{"formula": "TaNi₆Zn", "sg": "P4/mmm, #123", "case": "neutral vacancy on the nickel sublattice (V_Ni) (next to 8 Ni, 2 Ta and 2 Zn), calculated in a cell of 32 atoms", "xc": "r²SCAN", "DOS within ~0.4 eV of EF [states/eV per atom]": 0.749}
{"formula": "Mn₂GaGe", "sg": "I4mm, #107", "case": "(110) surface, 7.7 Å thick layer", "xc": "SCAN+rVV10", "remark": "doubtful: it includes the strain energy of another functional's geometry", "specific surface energy [J m⁻²]": 1.31}
{"formula": "Sr2Sn3O8", "sg": "C2/m", "case": "(110) surface, 11.1 Å film", "xc": "rigid-ion Morse (force field)", "specific surface energy [J m⁻²]": 1.22}
{"formula": "L21 HfCo₂Al", "xc": "GGA-PBEsol", "DOS within ~0.4 eV of EF [states/eV per atom]": 0.546, "spin polarisation in the vicinity of the Fermi level [%]": 32.43, "largest local magnetic moment (spin contribution) [μB]": 0.561}
{"formula": "In₂GaBNP₃", "sg": "P1, #1", "xc": "GGA-PBEsol", "remark": "doubtful: the gap is so narrow that the bands may be inverted", "electron effective mass m* [mₑ]": 0.21}
{"formula": "TaPd₅Al", "sg": "P4/mmm, #123", "xc": "MS-B86bl", "DOS within ~0.4 eV of EF [states/eV per atom]": 0.440}
{"formula": "Ti2NbSi2", "sg": "P4/mbm", "case": "neutral Nb-on-Ti antisite, 30-atom cell", "xc": "HSE", "DOS within ~0.4 eV of EF [states/eV per atom]": 0.336}
{"formula": "Co₇Ga₃", "sg": "C2/m, #12", "case": "(110) surface, 7.6 Å thick layer", "xc": "GGA-PBEsol", "DOS within ~0.2 eV of EF [states/eV per atom]": 1.141, "spin polarisation in the vicinity of the Fermi level [%]": -61.85, "largest local magnetic moment (spin contribution) [μB]": 1.808}
{"formula": "Cu2InGaS4", "sg": "I-42m", "case": "Hg substituting for Cu, 1 in 8", "xc": "mBEEF", "remark": "doubtful: it includes the strain energy of another functional's geometry", "substitution energy E_sub [eV]": 1.83}
{"formula": "In₂V₂O₇", "sg": "C2/m, #12", "case": "(110) surface, 10.3 Å thick layer", "xc": "GGA-PBEsol", "average nearest-neighbor distance ⟨dNN⟩ [Å]": 1.783, "distance between the top and bottom atomic planes of the slab [Å]": 9.954, "min. internuclear distance [Å]": 1.648}
{"formula": "YBO₂Se", "sg": "Cmc2₁, #36", "case": "(100) surface, 11.2 Å thick layer", "xc": "TASK", "valence band maximum below the vacuum level [eV]": 5.26}
{"formula": "CuTeSe", "sg": "P2₁3, #198", "case": "(001) surface, 9.4 Å thick layer", "xc": "r²SCAN", "average nearest-neighbor distance ⟨dNN⟩ [Å]": 2.531, "distance between the top and bottom atomic planes of the slab [Å]": 8.318, "min. internuclear distance [Å]": 2.478}
{"formula": "Zr3Ni4Si2", "sg": "P31m", "case": "neutral Zr vacancy, 27-atom cell", "xc": "r²SCAN", "DOS within ~0.4 eV of EF [states/eV per atom]": 0.747}
{"formula": "Ba₆IrPtAu₂", "sg": "R3, #146", "case": "neutral platinum interstitial (Ptᵢ), calculated in a cell of 30 atoms", "xc": "SG4", "DOS within ~0.4 eV of EF [states/eV per atom]": 0.605}
{"formula": "pilsenite (Bi₄Te₃)", "case": "substitutional germanium impurity at the bismuth site (Ge_Bi) (6-fold site), site fraction 1/16", "xc": "GGA-PBEsol", "calculated energy separation between the highest filled and lowest empty states [eV]": 0.000}
{"formula": "Ta₄V₃Rh", "sg": "P4/mmm, #123", "case": "substitutional tungsten impurity at the tantalum site (W_Ta), site fraction 1/16", "xc": "HSE", "remark": "doubtful: it includes the strain energy of another functional's geometry", "substitution energy E_sub [eV]": 0.13}
{"formula": "MAX-phase Ti₂GaN", "case": "substitutional lead impurity at the titanium site (Pb_Ti), site fraction 1/16", "xc": "r²SCAN+SOC", "substitution energy E_sub [eV]": 5.33}
{"formula": "In₂Se₅", "sg": "C2/m, #12", "xc": "r²SCAN+D3(BJ)", "formation energy per atom [eV per atom]": -0.43}
{"formula": "Ti₂Mo₃Si₄", "sg": "P2₁/c, #14", "case": "substitutional aluminum impurity at the silicon site (Al_Si) (next to 4 Mo, 1 Si and 4 Ti), site fraction 1/16", "xc": "GGA-PBEsol", "DOS within ~0.4 eV of EF [states/eV per atom]": 0.696}
{"formula": "Fe₇Ir", "sg": "P4/mmm, #123", "case": "substitutional copper impurity at the iridium site (Cu_Ir), site fraction 1/4", "xc": "GGA-PBEsol", "DOS within ~0.4 eV of EF [states/eV per atom]": 0.935, "spin polarisation in the vicinity of the Fermi level [%]": 16.43, "net magnetic moment of the simulation cell (spin only) [μB]": 66.99, "largest local magnetic moment (spin contribution) [μB]": 2.421}
{"formula": "MgCN₂", "sg": "R-3m, #166", "case": "substitutional tantalum impurity at the magnesium site (Ta_Mg), site fraction 1/16", "xc": "HSE06+SOC", "calculated largest eigenvalue gap in the neighborhood of the Fermi level [eV]": 3.030, "calculated energy separation between the highest filled and lowest empty states [eV]": 1.712, "net magnetic moment of the simulation cell (spin only) [μB]": 2.952, "largest local magnetic moment (spin contribution) [μB]": 1.843, "magnitude of the largest atomic orbital magnetic moment [μB]": 0.207}
{"formula": "RuFeIr₄", "sg": "Pmmm, #47", "case": "(110) surface, 6.5 Å thick layer", "xc": "r²SCAN", "net magnetization [μB per atom]": 0.49}
{"formula": "Ag₃BiSe₄", "sg": "Pmn2₁, #31", "case": "neutral vacancy on the silver sublattice (V_Ag) (site 1 of 2), calculated in a cell of 32 atoms", "xc": "HSE", "remark": "doubtful: the cells may differ in a second way, such as a distortion that only some of them made, so their differences needn't come from the stated change", "DOS within ~0.4 eV of EF [states/eV per atom]": 0.415}
{"formula": "ordered In₀.₆₂₅Ga₀.₃₇₅As", "sg": "Pm, #6", "case": "neutral indium interstitial (Inᵢ), supercell size: 32 atoms, reference: pure elements", "xc": "r²SCAN", "remark": "doubtful", "ΔEf [eV]": 3.25}